Simulation summary

PdPt2Al [P4/mmm, #123]; DFT (LDA); density of electronic states g(E) within roughly 0.2 eV on either side of the Fermi level 0.749 states/eV per atom; mean Fermi velocity ⟨vF⟩ 3.809 10⁵ m/s